[LDA] AgCuAl [I4mm]: average volume per atom = 13.8 A^3/atom